Simulation summary

Ru(0001), with a quarter layer of O in hcp hollows (2×2), surface Ru atom (bonded to 9 Ru, and to C of the adsorbate; 1.2 Å below the adsorbate-free surface's top heavy atom; one of 2 alike) beside reacted GaMe3 (split into CH3Ga (on Ru) and 2 × CH3 (on Ru)), coverage 0.99 per nm²; r2SCAN on r2SCAN+rVV10 geometries (remark: other products may be lower); Bader charge of Ru (ground state): 0.14 e; Bader charge of Ru (with the core hole, counting its charge): -0.20 e